First-principles data

## clean (001)-oriented C54 TiSi2 surface, Ta atom (bonded to 4 N, and to 2 Si of the surface) of intact adsorbed Ta(NtBu)(NEt2)3, adsorption density 0.64 nm⁻²
RPBE ΔSCF on r2SCAN+rVV10 geometries results
remark: not checked against measurements; the thin slab distorts; the surface is metastable, as it has a lower form; partly dissociated, with a bond stretched by over 18%; at best metastable, as a reacted form is lower; a bond of the surface opens; less sure for a transition metal in a compound
core-level Ta 4f7/2 binding-energy shift (relative to Ta bonded to 4 N in gaseous Ta(NtBu)(NEt2)3, after adding the adsorbate-free surface's work function): -1.12 eV

## bare θ-TaN(0001), ending in Ta, surface Ta atom (bonded to H and 3 N; level with the adsorbate-free surface's top heavy atom; one of 3 alike) beside reacted iPrOH (split into C3H7O (on Ta) and H (on Ta)), adsorption density 1.12 nm⁻²
PBEsol ΔSCF on r2SCAN+rVV10 geometries results
remark: its lab check passed, but had no case like this; the surface is metastable, as it has a lower form; other products may be lower
core-level Ta 4f7/2 binding-energy shift (relative to the substrate's own line): -0.66 eV

## pristine Ir(111), Ta atom (bonded to 5 F, and to Ir of the surface) of intact adsorbed TaF5, adsorption density 0.98 nm⁻²
RPBE ΔSCF on r2SCAN+rVV10 geometries results
remark: not checked against measurements; less sure for a transition metal in a compound
core-level Ta 4f7/2 binding-energy shift (relative to Ta bonded to 5 F in gaseous TaF5, after adding the adsorbate-free surface's work function): -4.20 eV

## F-terminated Si(100)-(2×1) (one F per dimer atom), Ta atom (bonded to 5 N, and to F of the surface) of intact adsorbed Ta(NMe2)5, adsorption density 0.85 nm⁻²
PBEsol ΔSCF on r2SCAN+rVV10 geometries results
remark: not checked against measurements; at best metastable, as a reacted form is lower; less sure for a transition metal in a compound
core-level Ta 4f7/2 binding-energy shift (relative to Ta bonded to 5 N in gaseous Ta(NMe2)5): 1.38 eV

## amorphous HfO2 with 6.7 F per nm², Ta atom (bonded to 5 Cl, and to F of the surface) of intact adsorbed TaCl5, coverage 0.84 per nm²
HSE06 ΔSCF on r2SCAN+rVV10 geometries results
remark: not checked against measurements; one small patch, and a learned potential made the glass; the surface is metastable, as it has a lower form; less sure, as electrons probably drifted into a level that the hole pulls down; less sure for a transition metal in a compound
core-level Ta 4f7/2 binding-energy shift (relative to Ta bonded to 5 Cl in gaseous TaCl5): -0.14 eV

## dehydrated amorphous SiO2 with strained, exposed Si sites and 1.4 free OH/nm², Ta atom (bonded to 5 N, and to O of the surface) of intact adsorbed Ta(NMe2)5, adsorption density 0.69 nm⁻²
r2SCAN ΔSCF on r2SCAN+rVV10 geometries results
remark: not checked against measurements; one small patch, and a learned potential made the glass; the surface is metastable, as it has a lower form; at best metastable, as a reacted form is lower; less sure for a transition metal in a compound
core-level Ta 4f7/2 binding-energy shift (relative to Ta bonded to 5 N in gaseous Ta(NMe2)5): 1.98 eV
initial-state part of the Ta 4f7/2 shift (relative to Ta bonded to 5 N in gaseous Ta(NMe2)5): 2.65 eV
final-state (screening) part of the Ta 4f7/2 shift (relative to Ta bonded to 5 N in gaseous Ta(NMe2)5): -0.67 eV